Simulation summary

[transition-state theory on r2SCAN+rVV10] bare a-HfO2, tetrakis(tert-butoxo)hafnium adsorbed, A = 1.19 nm², P = 10 Pa (remark: crowded by its periodic images; one patch of a glass that a learned potential made): log10 θ_mol,eq (fractional, non-reactive) at 250 °C = 0.0
[transition-state theory on rev-vdW-DF2//r2SCAN+rVV10] bare Cu(111), dicarbonyl(cyclopentadienyl)cobalt adsorbed on a full inhibitor layer of acetic acid (bound by AcOH → C2H3O2* + ½ H2; 6.7 per nm²), 1.48 nm² cell, gas at 10 Pa (remark: not checked against measurements; with estimated vibrations): log10 θ_mol,eq (fractional, non-reactive) at 250 °C = -10.4
[transition-state theory on optB88-vdW//r2SCAN+rVV10] TiN (100), bare, tricarbonyl(cycloheptatriene)molybdenum adsorbed on a full inhibitor layer of ethanol (bound by EtOH → C2H5O* + ½ H2; 6.7 per nm²), A = 1.78 nm², P = 10 Pa (remark: not checked against measurements; its electronic state is in doubt; with estimated vibrations): log10 θ_mol,eq (fractional, non-reactive) at 250 °C = -8.9
[transition-state theory on r2SCAN+rVV10] amorphous SiO2 with a methylated surface, used as a model of SiOCH, having 2.8 Si-CH3 and 1.4 OH per square nanometer, H2 adsorbed on a full inhibitor layer of butanoic acid (bound by nPrCOOH + OH* → C4H7O2* + H2O; 0.7 per nm²), A = 1.45 nm², P = 10 Pa (remark: this method missed its lab check on layers' densities and losses; one patch of a glass that a learned potential made; the slab may have a lower form): log10 θ_mol,eq (fractional, non-reactive) at 250 °C = -7.0
[transition-state theory on optB88-vdW//r2SCAN+rVV10] clean Ru(0001) surface, bis(1-dimethylamino-2-propoxo)copper adsorbed, A = 1.57 nm², P = 10 Pa (remark: not checked against measurements; the adsorbed molecule has a nearly broken bond): log10 θ_mol,eq (fractional, non-reactive) at 250 °C = 0.0
[transition-state theory on rev-vdW-DF2//r2SCAN+rVV10] clean W(110) surface, tetrakis(dimethylamido)hafnium adsorbed on a full inhibitor layer of phenol (bound by phenol → C6H5O* + ½ H2; 2.7 per nm²), A = 1.48 nm², P = 10 Pa (remark: not checked against measurements; with estimated vibrations): log10 θ_mol,eq (fractional, non-reactive) at 250 °C = -7.9